Computed values

Hf3SnO8 in Pmm2, #25 by LDA => calculated E_gap 2.4 eV